First-principles data

We ran r²SCAN+rVV10 on a free-standing (001) film of 2 cation layers cut from polar orthorhombic (Pca21) Hf0.5Zr0.5O2 (polar axis c, Hf and Zr in alternate planes, with 2 H2O taken up on each face per 26 Å² cell) (remark: this method missed its lab check; includes the effect of the field from its faces' net charge; it may have no barrier to the lower form; rough, as the bare film leaves this phase; only metastable) and found that its adsorption energy per H2O relative to the bare film (negative if favorable) is -1.405 eV.
When a free-standing (001) film of 2 cation layers cut from polar orthorhombic (Pca21) ZrO2 (polar axis c, with 1 × (OH⁻ added on the positive face and H⁺ added on the negative face) per 27 Å² cell) is calculated with HSE06 on r²SCAN+rVV10 geometries (remark: not checked against measurements; it may have no barrier to the lower form; rough, as the bare film leaves this phase; only metastable), the total-energy change per pair of compensating surface charges, relative to the bare film, with H2O consumed (negative if favored) is -0.402 eV.
When a free-standing (111) film of 5 cation layers cut from cubic P-43m HfO2 (with 2 H2O taken up on each face per 44 Å² cell) is calculated with r²SCAN+rVV10 (remark: this method missed its lab check; the film left that phase as it relaxed, and what it became depends on the search; the bare film was held to its symmetry), the adsorption energy per H2O relative to the bare film (negative if favorable) is -1.673 eV.